{"compound": "LiOH (001) on top of BaO (100)", "method": "r2SCAN+rVV10 with HSE06 band edges", "valence-band offset (LiOH minus BaO) [eV]": -2.36, "conduction-band offset (LiOH minus BaO) [eV]": 0.601}
{"compound": "YAlO3 (100) on top of polar orthorhombic ZrO2 (110)", "method": "r2SCAN+rVV10 with HSE06 band edges", "valence-band offset (YAlO3 minus ZrO2) [eV]": 0.458, "conduction-band offset (YAlO3 minus ZrO2) [eV]": 2.31}
{"compound": "Fm-3m AgBr(100) on Pm-3m SrZrO3(100), fit 4", "method": "r2SCAN+rVV10 with HSE06 band edges", "valence-band offset (AgBr minus SrZrO3) [eV]": 1.39, "conduction-band offset (AgBr minus SrZrO3) [eV]": -1.52}
{"compound": "CdCl2 (0001) on top of YSF (0001)", "method": "r2SCAN+rVV10 with HSE06 band edges", "valence-band offset (CdCl2 minus YSF) [eV]": -1.38, "conduction-band offset (CdCl2 minus YSF) [eV]": -0.0513}